r²SCAN run on Pd_W in a-Ru46W28N26, averaged over the different sites (remark: a learned potential made the glass) finished: q_Bader(Pd) = -0.04 e, Bader region volume of the Pd atom = 15.2 Å³, magnetic moment per Pd atom = 0 μ_B, nearest-neighbor distance of Pd = 2.20 Å
r²SCAN run on interstitially incorporated Pd in amorphous TiSi, inserted into the largest voids, then relaxed, average over sites (remark: a learned potential made the glass) finished: Bader effective charge of Pd at its stable site, positive for electron loss = -1.28 e, volume of the Bader basin of Pd at its resting site = 18.9 Å³, magnetic moment of Pd at rest = 0 μ_B, d_NN of Pd at its relaxed site = 2.32 Å
r²SCAN run on IrO2 (iridium dioxide) (#136), Pd diffusion via vacancies, substitutional on the Ir site, paired with V_Ir (remark: a structure wasn't relaxed in its final electronic state) finished: Bader charge on Pd in the most stable configuration = 1.49 e, m_Pd, lowest-energy state = 0 μ_B, ΔV_rel (ground state) = -3.4 Å³, shortest Pd-O distance in the lowest-energy state = 1.99 Å
r2SCAN on r2SCAN+rVV10 geometries run on clean Pd(111), surface Pd atom (bonded to 9 Pd, and to Al of the adsorbate; level with the adsorbate-free surface's top heavy atom; one of 2 alike) beside the adsorbed product of the step AlMe3 → AlMe2* + Me*, surface coverage 0.95 nm⁻² (remark: the product may have lower forms) finished: ground-state q_Bader(Pd) = -0.41 e, Bader atomic charge q(Pd) in the core-hole final state, hole charge counted = -0.14 e, full span of initial-state Pd 3d5/2 XPS shifts within the set of like atoms (highest − lowest) = 0.06 eV